Computed values

crystal & case & functional & remark & result \\
\hline
dissociation of adsorbed BH3 to adsorbed BH2 and H on Mo(110) with 2.3 preadsorbed acetylacetonate ligands per nm² & 1.75 nm² cell, acac: acetylacetonate & optB88-vdW//rev-vdW-DF2 & the same calculation in rev-vdW-DF2 missed its lab check on clean surfaces' barriers; the layer has a lower arrangement that the search missed; the barrier may be too high, as the path starts above the reactants' lowest state & E_TS − E_IS, with the adsorbed reactant as initial state 0.62 eV \\
Ir(acac)(CO)2* → Ir(CH3C(O)CC(CH3)O)(CO)2* + H* on Ir(211) with an Si precoverage of 2.2 per nm² & 1.82 nm² cell, acac: acetylacetonate & r2SCAN+rVV10//rev-vdW-DF2 & the same calculation in rev-vdW-DF2 missed its lab check on clean surfaces' barriers & E_TS − E_IS, with the adsorbed reactant as initial state 0.72 eV; transition-state level on the energy profile, with the gas-phase reactant as zero -3.32 eV \\
surface reaction cyclo[C(O)CHCH2CHCHCHCHCH](ads) → cyclo[CCHCH2CHCHCHCHCH](ads) + O(ads) on Rh(100) & - & optB88-vdW//rev-vdW-DF2 & the same calculation in rev-vdW-DF2 missed its lab check & E_TS − E_IS, with the adsorbed reactant as initial state 1.39 eV \\
SiHCH2CHCH2* → CH2CHCH2* + SiH* on the Ni/Si-terminated NiSi(010) surface (b < a < c) & - & RPBE//rev-vdW-DF2 & - & E_TS − E_IS, with the adsorbed reactant as initial state 0.93 eV \\
reaction CH3C* → CH3* + C* on Al/Cu-terminated η2-CuAl(001) (axes b < c < a) & - & rev-vdW-DF2 & this method missed its lab check & E_TS − E_IS, with the adsorbed reactant as initial state 1.82 eV \\
reaction Ru(EtCp)* → Ru(cyclo[C(CH2CH2)CHCHCHCH])* + H* on Al/Ru-terminated RuAl(110) & - & r2SCAN+rVV10//rev-vdW-DF2 & the same calculation in rev-vdW-DF2 missed its lab check; the slab's lower magnetic state isn't used & E_TS − E_IS, with the adsorbed reactant as initial state 0.63 eV \\
(CH3)2NNH2(ads) → CH3N(CH2)NH2(ads) + H(ads) on MeCp-covered Ru(0001) (1.9 MeCp/nm²) & surface cell area 1.59 nm² & RPBE//rev-vdW-DF2 & the reactant is unbound in this method, so this means little & E_TS − E_IS, with the adsorbed reactant as initial state 0.78 eV \\
reaction Ni(EtCp)2* → Ni(cyclo[C(CHCH3)CHCHCHCH])(EtCp)* + H* on Al/Ni-terminated NiAl(110) precovered with 21.9 Ni per nm² & surface cell area 1.64 nm² & rev-vdW-DF2 & this method missed its lab check on clean surfaces' barriers; the program warned about an electronic state & E_TS − E_IS, with the adsorbed reactant as initial state 0.63 eV; transition-state level on the energy profile, with the gas-phase reactant as zero -1.77 eV \\
Ti(CH3)Cl3* → Ti(CH3)Cl2* + Cl* on Si-terminated C54-TiSi2(111) with preadsorbed N(CH3)2 at 3.7 nm⁻² & surface cell area 1.36 nm² & rev-vdW-DF2 & this method missed its lab check on clean surfaces' barriers; the barrier may be far too high, as the path may not begin at the reactant's lowest pose; the saddle has no imaginary mode on a rigid slab; the surface itself rearranges; the layer rearranges into a higher form than its reference, and a lower one may exist & E_TS − E_IS, with the adsorbed reactant as initial state 1.29 eV; transition-state level on the energy profile, with the gas-phase reactant as zero 0.74 eV \\
the reaction SiF2I* → SiFI* + F* on Co/Si-terminated CoSi2(110) & - & RPBE//rev-vdW-DF2 & - & E_TS − E_IS, with the adsorbed reactant as initial state 0.91 eV \\